formula; space group; theory; net magnetic moment μ [μB/atom]
MgMn2Au4Al; P4/mmm; r2SCAN; 0.00
La8Ge5P; I-4; r2SCAN; 0.00
olivine MnPO4; -; r²SCAN+U; 0.00
CrMn2Co; P4/mmm; r2SCAN; 1.25
BaAgCuCl5; C2/c; r²SCAN+rVV10; 0.00
NiV3O8; C2; r²SCAN+U; 0.00
PdClF3; P1; r²SCAN+rVV10; 0.00
V2Ni9Si; P4/mmm; r2SCAN; 0.00